Simulation summary

| Compound | Symmetry | System | Theory | Remark | Result |
|---|---|---|---|---|---|
| monoclinic Pt3S2Se4 | C2/m, no. 12 | - | optB88-vdW | doubtful | mean density of states in a window of roughly ±0.4 eV centred on EF 0.204 states/eV per atom |
| tetragonal rutile vanadium dioxide | - | neutral v_O defect, 24 atoms/cell | LDA | - | mean density of states in a window of roughly ±0.4 eV centred on EF 0.627 states/eV per atom; spin polarization near EF 15.55 %; highest spin magnetic moment among all atomic sites 0.444 Bohr magnetons |
| cubic cobalt nickel silicide (CoNi3Si8) | Pm-3m, no. 221 | neutral Ni_i defect, 24 atoms/cell | LDA | - | mean density of states in a window of roughly ±0.4 eV centred on EF 0.241 states/eV per atom |
| hexagonal ordered W0.6Mo0.4N | P-6m2, no. 187 | - | PBE+U | - | mean density of states in a window of roughly ±0.4 eV centred on EF 0.534 states/eV per atom |
| tetragonal ordered Hf0.75Ti0.25N | I4/mmm, no. 139 | - | PBE | - | mean density of states in a window of roughly ±0.4 eV centred on EF 0.376 states/eV per atom |
| orthorhombic platinum palladium silicide (PtPdSi2) | Pmc21, no. 26 | As_Si defect (next to 4 Pd, 2 Pt and 2 Si), on 1 of 16 sublattice sites | r2SCAN+D3(BJ)-ATM | - | mean density of states in a window of roughly ±0.4 eV centred on EF 0.252 states/eV per atom |
| TiSn3S4Te4 | R3m | - | PBEsol | - | mean density of states in a window of roughly ±0.4 eV centred on EF 0.395 states/eV per atom |
| hexagonal RbTiPBr2 | P-6m2, no. 187 | neutral Ti_P defect, 35 atoms/cell | LDA | - | mean density of states in a window of roughly ±0.4 eV centred on EF 0.467 states/eV per atom |
| tetragonal WGeSi | I4mm, no. 107 | Al_Ge defect, on 1 of 9 sublattice sites | rev-vdW-DF2 | - | mean density of states in a window of roughly ±0.4 eV centred on EF 0.223 states/eV per atom |
| TiNb3Al2C2 | P3m1 | Zn substituting for Al (next to 6 Al, 3 Nb and 3 Ti), 1 in 8 | PBEsol | - | mean density of states in a window of roughly ±0.4 eV centred on EF 0.376 states/eV per atom |
| orthorhombic tungsten carbide | Immm, no. 71 | O_C defect, doped at 1 in 16, biaxially strained by -1.5% in the (110) plane | r2SCAN | - | mean density of states in a window of roughly ±0.4 eV centred on EF 0.487 states/eV per atom |
| delta-AuSn | - | - | LDA | - | mean density of states in a window of roughly ±0.4 eV centred on EF 0.332 states/eV per atom |
| hexagonal strontium digallide | P6/mmm, no. 191 | Ca_Sr defect, on 1 of 8 sublattice sites | vdW-DF-C09 | - | mean density of states in a window of roughly ±0.4 eV centred on EF 0.411 states/eV per atom |
| tetragonal hafnium gallium antimonide (Hf2GaSb3) | P-4m2, no. 115 | - | PBEsol | - | mean density of states in a window of roughly ±0.4 eV centred on EF 0.374 states/eV per atom |
| rhombohedral antimony | R-3m, no. 166 | neutral N_i defect, 32 atoms/cell | PBE | - | mean density of states in a window of roughly ±0.4 eV centred on EF 0.286 states/eV per atom |
| tetragonal Nb-W compound NbW3 | P4/mmm, no. 123 | - | r2SCAN | - | mean density of states in a window of roughly ±0.4 eV centred on EF 0.394 states/eV per atom |
| HfReS2Se2 | P-6m2 | under +2.4% of biaxial strain in the (0001) plane (on the ordered crystal's own axes) | rev-vdW-DF2 | - | mean density of states in a window of roughly ±0.4 eV centred on EF 0.386 states/eV per atom |
| rhombohedral ordered CdS0.75Se0.25 | R-3m, no. 166 | As_S defect (site 2 of 2), on 1 of 12 sublattice sites | PBE | - | mean density of states in a window of roughly ±0.4 eV centred on EF 0.196 states/eV per atom |
| tetragonal Cu-Al compound Cu15Al4 | P4/mmm, no. 123 | Zn_Al defect (site 2 of 2), Zn doping level: 25% | r2SCAN | - | mean density of states in a window of roughly ±0.4 eV centred on EF 0.287 states/eV per atom |
| monoclinic tantalum tungsten molybdenum silicide (TaWMoSi6) | Cm, no. 8 | - | r2SCAN | - | mean density of states in a window of roughly ±0.4 eV centred on EF 0.214 states/eV per atom |
| monoclinic cobalt nickel silicide (Co3Ni2Si10) | C2/m, no. 12 | - | PBE | - | mean density of states in a window of roughly ±0.4 eV centred on EF 0.219 states/eV per atom |
| orthorhombic niobium molybdenum silicide (Nb2MoSi6) | C222, no. 21 | Ta_Nb defect, Ta doping level: 12.5% | PBEsol | - | mean density of states in a window of roughly ±0.4 eV centred on EF 0.323 states/eV per atom |
| tetragonal In-Pb compound InPb | I-4m2, no. 119 | - | rev-vdW-DF2 | - | mean density of states in a window of roughly ±0.4 eV centred on EF 0.552 states/eV per atom |
| orthorhombic Ru-Rh compound Ru5Rh | Pmm2, no. 25 | Pt_Ru defect (site 4 of 7), Pt doping level: 10% | PBEsol | - | mean density of states in a window of roughly ±0.4 eV centred on EF 1.005 states/eV per atom |